PBEsol ΔSCF on r²SCAN+rVV10 geometries run on clean α-Al2O3(0001), surface Al atom (bonded to 3 O, and to O of the adsorbate; 0.5 Å above the adsorbate-free surface's top heavy atom) beside reacted acetylacetone (enol) (split into C5H7O2 (on Al) and H (on O)), surface coverage 0.73 nm⁻² (remark: other products may be lower) finished: aluminum 2p3/2 core-electron binding energy shift (ΔCEBE) from the same level in the substrate = 0.57 eV